DFT results

formula & system & functional & remark & monolayer thickness (top atom of the uncoated surface to top atom of the molecules, excluding H) [Å] \\
\hline
uncoated NiAl(110) substrate & ordered monolayer of the phosphonic acid C12H27O3P (R-PO(OH)2 → RPO3H* + ½ H2, R = dodecyl), 3.46 molecules per nm², 2 per cell & rev-vdW-DF2 & this kind of calculation missed its lab check & 13.2 \\
uncoated RuAl(110) substrate & ordered monolayer of the carboxylic acid C12H22O2 (R-COOH → RCOO* + ½ H2, R = undec-10-enyl), 3.99 molecules per nm², 1 per cell & rev-vdW-DF2 & this kind of calculation missed its lab check; r2SCAN+rVV10's magnetism here may be an artefact & 12.7 \\
clean silver (111) surface & ordered monolayer of the phosphonic acid C18H39O3P (R-PO(OH)2 → RPO3* + H2, R = octadecyl), 3.47 molecules per nm², 1 per cell & rev-vdW-DF2 & this kind of calculation missed its lab check & 17.9 \\
clean palladium (111) surface & ordered monolayer of the amine C18H39N (R-NH2 → RNH2*, R = octadecyl), 3.81 molecules per nm², 1 per cell & rev-vdW-DF2 & this kind of calculation missed its lab check; r2SCAN+rVV10's magnetism here may be an artefact & 17.4 \\
clean tantalum (110) surface & ordered monolayer of the phosphonic acid C12H11O3P (R-PO(OH)2 → RPO3H* + ½ H2, R = biphenyl-4-yl), 3.72 molecules per nm², 2 per cell & rev-vdW-DF2 & this kind of calculation missed its lab check & 10.4 \\
bare rutile GeO2(110) & ordered monolayer of the sulfonic acid C10H5F17O3S (R-SO3H → RSO3* + H*, R = 1H,1H,2H,2H-perfluorodecyl, H* on a surface anion), 2.24 molecules per nm², 2 per cell & rev-vdW-DF2 & this kind of calculation missed its lab check; sensitive to the slab's thickness & 10.2 \\
unpassivated (010) face of β-Ga$_{2}$O$_{3}$ & ordered monolayer of the thiol C4H10S (R-SH → RS* + H*, R = butyl, H* on a surface anion), 2.91 molecules per nm², 2 per cell & rev-vdW-DF2 & this kind of calculation missed its lab check & 4.9 \\
bare Pt(111) & ordered monolayer of the alkyne C14H26 (R-C≡CH → RCC* + ½ H2, R = dodecyl), 3.75 molecules per nm², 1 per cell & rev-vdW-DF2 & this kind of calculation missed its lab check & 12.3 \\